Computed values

| Crystal | Space group | Theory | Remark | Result |
|---|---|---|---|---|
| tetragonal ordered K2Se0.5Te0.5 | P4/mmm | mTASK | doubtful | orientationally averaged effective hole mass (harmonic average) 4.516 m0 |
| monoclinic Li2S2Se2SiZn | C2 | MACE-MPA-0 (machine-learned potential) | - | heat of formation -0.91 eV atom⁻¹ |